According to HSE, BaCsP (F-43m) has an onset of strong absorption (10 per μm) of 2.362 eV, a reflectance at 589 nm of 25.03 %, a refractive index at 589 nm of 2.976 and an extinction coefficient at 589 nm of 0.267. According to HSE, Fe3TiHfSb2 (R3m) (lattice parameters set to HfTiFe3As2 values) has an onset of strong absorption (10 per μm) of 2.304 eV, a reflectance at 589 nm of 44.92 %, a refractive index at 589 nm of 5.056, an extinction coefficient at 589 nm of 0.193, a refractive index at 193 nm of 1.936 and an extinction coefficient at 193 nm of 2.416. At the r²SCAN+SOC level, Zr6PdSe2 (P-62m) shows a volume of 20.1 Å³ per atom. At the HSE level, Ta4Pd3Au (Pm) (+1% biaxial strain in the (100) plane) shows a density of states within about 0.2 eV of the Fermi level of 0.472 states/eV per atom. According to rMS-RPBEl, CoFeV2 (P4/mmm) has a magnetic moment of 0.67 μB per atom. According to r²SCAN+D3(BJ)-ATM, C7H8O2Te (P-1) (under 2 GPa pressure) (remark: doubtful: the cell isn't fully relaxed) has a computed smallest direct gap of 1.932 eV. At the r²SCAN0 level, CuBaPSe4 (I-4) shows a computed smallest direct gap of 3.459 eV. According to HSE, RuK2F6 (P-3m1) has a magnetic moment of 0.22 μB per atom. At the r²SCAN level, TiHfSr3O7 (I4mm) shows an electron effective mass of 0.72 electron masses. According to GW (G₀W₀@r²SCAN), Sn2Ge5Se3Te4 (Cm) (+2% (100) biaxial strain) has a computed band gap of 0.19 eV. At the GGA-PBEsol level, Rh2USi2 (I4/mmm) shows a formation energy of -0.81 eV per atom. According to GGA-PBEsol, RbCsP2O5 (P1) has a density of 3.222 g/cm³, a mean distance to the nearest neighbour of 1.852 Å, a lattice constant a of 4.998 Å, a lattice constant b of 5.913 Å, a lattice constant c of 6.765 Å and a mean distance from the P site to its 5 nearest neighbours of 1.963 Å.